Simulation summary

We ran DFT (PBEsol) on Pb<sub>2</sub>TiTaO<sub>6</sub> in P4/mmm and found that its V/N is 12.7 Å³/atom.